crystal, symmetry, case, functional, remark, energy relative to the Amm2 structure [meV/atom]
zinc-blende SnGe, -, -, PET-OMAD-S (machine-learned potential), -, -81.44
tetragonal BaTiO3, -, -, MACE-MPA-0 (machine-learned potential), -, 2.73
LaAuCu2, Cmcm, -, r2SCAN+D4, doubtful: it includes the strain energy of another functional's geometry, 2.23
Ca2BiTaO6, Fm-3m, -, WC, doubtful: it includes the strain energy of another functional's geometry, 141.2
SrSnS2, Pmc21, -, HSE06 hybrid DFT, doubtful: it includes the strain energy of another functional's geometry, -24.52
KLaTi2O6, Amm2, started as Cm, GGA-PBEsol, -, 0.00